DFT results

Compound  Space group  Functional  Remark  Result
rhombohedral Ag₃AuTeSe  R3, rhombohedral  r²SCAN  -  reciprocal of the direction-averaged inverse hole effective mass 0.984 m_0
rhombohedral LiSc₂TaO₆  R3, rhombohedral  WC  -  reciprocal of the direction-averaged inverse hole effective mass 2.801 m_0; Hill shear modulus 63.56 GPa; aggregate Young's modulus Y (VRH) 162.2 GPa; C11 243.0 GPa; C12 110.8 GPa
trigonal BaCaAg₂P₂  P3̄m1, trigonal  HLE17  -  reciprocal of the direction-averaged inverse hole effective mass 0.151 m_0
Sn2Ge3Si3  Cm  r2SCAN+rVV10  -  reciprocal of the direction-averaged inverse hole effective mass 0.108 m_0; energy of mixing ΔE_mix (reference states: Ge₅Si₃ and Sn₅Si₃, both in space group Cm) 15.32 meV atom⁻¹
orthorhombic Al₂BiSbO₈  Immm, orthorhombic  SOGGA11  -  reciprocal of the direction-averaged inverse hole effective mass 1.446 m_0; Hill shear modulus 107.1 GPa; aggregate Young's modulus Y (VRH) 265.0 GPa; highest Γ-point phonon frequency of the simulation cell 740.0 cm-1; energy of mixing ΔE_mix (reference states: AlBiO₄ and AlSbO₄, both in space group Cmmm) 5.080 meV atom⁻¹; VRH Poisson's ratio 0.237
tetragonal LaBiO₂Te  I4mm, tetragonal  SCAN+rVV10  -  reciprocal of the direction-averaged inverse hole effective mass 0.540 m_0
rhombohedral CaMnSi₂O₆  R3̄, rhombohedral  r2SCAN+rVV10  doubtful  reciprocal of the direction-averaged inverse hole effective mass 5.328 m_0
Na2Li2CaP2  R-3m  r2SCAN+D3(BJ)-ATM  doubtful  reciprocal of the direction-averaged inverse hole effective mass 0.464 m_0
rhombohedral ZnAl₄Sb₄S  R3m, rhombohedral  TASK  -  reciprocal of the direction-averaged inverse hole effective mass 0.272 m_0
rhombohedral CdZn₃O₄  R3̄m, rhombohedral  PBEsol+U  doubtful  reciprocal of the direction-averaged inverse hole effective mass 0.845 m_0
trigonal Zr₂SnPtS₈  P3m1, trigonal  HLE17  -  reciprocal of the direction-averaged inverse hole effective mass 3.296 m_0
trigonal AcScWO₆  P312, trigonal  mTASK  -  reciprocal of the direction-averaged inverse hole effective mass 0.922 m_0
Pb3Sn2SeTe4  R-3m  r²SCAN  -  reciprocal of the direction-averaged inverse hole effective mass 0.094 m_0
rhombohedral SrCd₂As₂O₈  R3̄, rhombohedral  r²SCAN  doubtful  reciprocal of the direction-averaged inverse hole effective mass 4.096 m_0
monoclinic AgAsO₃  C2/m, monoclinic  HISS+SOC  doubtful  reciprocal of the direction-averaged inverse hole effective mass 1.111 m_0
triclinic AuN₂Te  P1̄, triclinic  HSE06+D3(BJ)  doubtful  reciprocal of the direction-averaged inverse hole effective mass 1.840 m_0